Simulation summary

compound; space group; system; theory; remark; Si-29 contact hyperfine constant [MHz]; anisotropic part b of the silicon-29 hyperfine interaction (where A∥ = a + 2b) [MHz]
diamond cubic Si; Fd-3m; Cu on Si's site, charge +1, spin 1, about C3v symmetry, nucleus: Si with 4 Si at 2.35 to 2.36 Å, 3.85 Å from the atom with the most spin, mean of 6 alike; HSE06 hybrid DFT; "the ground state is unsure; the isotropic part lacks core polarization"; -2.81; -2.28